Calculated properties

* model SiOCH: methylated a-SiO<sub>2</sub>, 2.8 Si-CH<sub>3</sub> nm⁻², 1.4 OH nm⁻², tricarbonyl(trimethylenemethane)ruthenium adsorbed on a full inhibitor layer of (dimethylamino)trimethylsilane (bound by SiMe3(NMe2) + H* → SiC3H9* + C2H7N; 0.7 per nm²), 1.45 nm² surface unit cell: transition-state theory on optB88-vdW//r2SCAN+rVV10 (remark: not checked against measurements; one patch of a glass that a learned potential made; the slab may have a lower form; with estimated vibrations) base-10 logarithm of the rate constant for desorption of the intact molecule in s⁻¹ at 150 °C 10.1, base-10 logarithm of the rate constant for desorption of the intact molecule in s⁻¹ at 250 °C 11.5, base-10 logarithm of the rate constant for desorption of the intact molecule in s⁻¹ at 350 °C 12.5